Compound, Space group, Theory, E_f [eV atom⁻¹]
ordered K0.5Li0.5O, "Cmc2_1, no. 36", r²SCAN, -1.31